Simulation summary

Formula; Functional; Formation energy [eV per atom]
PbFCl-type strontium fluoride iodide; vdW-DF3-opt2; -2.98